Simulation summary

Formula & Symmetry & Theory & Remark & K$_0$ [GPa] & observed \\
\hline
NiPd & P3m1, #156 & GGA-PBEsol & - & 209 & - \\
CdLi$_2$SeSiTe$_3$ & Cm, #8 & PET-OMAD-S (machine-learned potential) & - & 31 & - \\
ordered CuFeCoSn$_{0.5}$Ge$_{1.5}$ & Pmm2, #25 & PET-OMat-S (machine-learned potential) & - & 132 & - \\
ordered Al$_{1.5}$Ga$_{0.5}$S$_3$ & Cm, #8 & r²SCAN & - & 34 & - \\
Ga$_2$In$_2$IrSr & Pmma, #51 & PET-OMat-S (machine-learned potential) & - & 63 & - \\
Cu$_3$NiO$_{14}$V$_4$ & P1, #1 & r²SCAN & - & 88 & - \\
HgAs2 & P-3m1 & PET-OMAD-S+D3(BJ) (machine-learned potential) & - & 49 & - \\
C$_6$CaMg$_3$ & Pm, #6 & HSE & - & 85 & - \\
Ba$_3$O$_7$Ru$_2$ & I4/mmm, #139 & GGA-PBEsol & doubtful & 119 & - \\
ordered K$_{0.5}$Na$_{0.5}$GeAs & P3m1, #156 & PET-OMAD-S (machine-learned potential) & - & 32 & - \\
C$_2$HfNTi$_2$ & I4mm, #107 & GGA-PBEsol & - & 264 & - \\
BaGe3 & I4/mmm & r²SCAN & - & 50 & - \\
ordered Hf$_{0.5}$Ti$_{0.5}$Ir$_2$Ga & Cmmm, #65 & PET-OMat-S (machine-learned potential) & - & 219 & - \\
TaCoNiSi3 & R3m & GGA-PBEsol & - & 189 & - \\
ordered Hg$_{0.4}$Zn$_{0.6}$Se$_{0.2}$Te$_{0.8}$ & R3m, #160 & GGA-PBEsol & - & 48 & - \\
Cd4Zn6TeS3Se6 & Pm & Stillinger-Weber (force field) & - & 67 & - \\
AgAl$_6$Co$_6$Cu$_2$ & Fmmm, #69 & MACE-MPA-0 (machine-learned potential) & doubtful: it relaxed to a cell whose proportions differ from the given one's by over 8% & 151 & - \\
GeHfIr & P6$_3$mc, #186 & GGA-PBEsol & - & 177 & - \\
F$_6$GeLiRb & P312, #149 & SevenNet-l3i5 (machine-learned potential) & - & 29 & - \\
Fe$_{13}$Ge$_2$Sn & P4/mmm, #123 & PET-OMat-S (machine-learned potential) & - & 125 & - \\
TaCaNO2 & I4/mcm & GGA-PBEsol & - & 196 & - \\
Fe4Pt5Ni4 & I4/m & GGA-PBEsol & - & 226 & - \\
Pd2ZnIn2 & P4/mbm & GGA-PBEsol & - & 119 & - \\
CSnTi$_2$ & C2/m, #12 & HSE12s & - & 148 & CSnTi2 (MAX phase, P63/mmc): bulk modulus 152 GPa \\